Calculated properties

* H3Se2 (space group P1), at 3 GPa: HSE06+D3 longest center-to-vertex distance in the Se coordination polyhedron 1.493 Å, relative volume variation -24.17 %
* hafnium selenide HfSe3 (space group P21/m), uniaxial [010] strain of +1.5%: HSE06+D3 longest center-to-vertex distance in the Se coordination polyhedron 2.853 Å, average lateral strain -0.367 %
* GeSe2 (space group Fdd2): r²SCAN longest center-to-vertex distance in the Se coordination polyhedron 2.379 Å
* cobalt selenide CoSe2 (space group C2/m), at 3 GPa: r²SCAN longest center-to-vertex distance in the Se coordination polyhedron 2.550 Å, relative volume variation -2.780 %
* Zr3Se (space group Cmcm), +1.5% uniaxial strain along [010]: r²SCAN longest center-to-vertex distance in the Se coordination polyhedron 2.995 Å, average lateral strain -0.399 %
* Y7Ni2TeSe (space group Imm2), uniaxial [001] strain of +1%: r²SCAN longest center-to-vertex distance in the Se coordination polyhedron 3.238 Å, average lateral strain -0.269 %
* InSe (space group C2/m), -0.5% biaxial strain in the (100) plane: HSE06+D3 longest center-to-vertex distance in the Se coordination polyhedron 2.674 Å, strain along the (100) plane normal 0.082 %
* AsSe (space group P21/c), at 2 GPa: r2SCAN+D3(BJ) longest center-to-vertex distance in the Se coordination polyhedron 2.408 Å, relative volume variation -9.497 %
* TiMo3SSe7 (space group Cm), at 4 GPa: r2SCAN+D3(BJ) longest center-to-vertex distance in the Se coordination polyhedron 2.588 Å, relative volume variation -6.784 %
* Hg5ZnS4TeSe (space group Pm), at 2 GPa: r²SCAN longest center-to-vertex distance in the Se coordination polyhedron 2.668 Å, relative volume variation -3.320 %
* ordered CdS0.25Se0.5Te0.25 (space group Amm2), at 8 GPa: HSE06 longest center-to-vertex distance in the Se coordination polyhedron 2.592 Å, relative volume variation -11.66 %
* ordered Hg0.5Zn0.5Se0.125S0.125Te0.75 (space group P1): r²SCAN longest center-to-vertex distance in the Se coordination polyhedron 2.716 Å